Task: estimate the DFT (PBEsol) result for monoclinic CuBOSe [#9] (pressurized to 3 GPa).
Answer: first-shell B bond distance (max.) 1.407 Å and volume strain ε$_{V}$ -4.143 %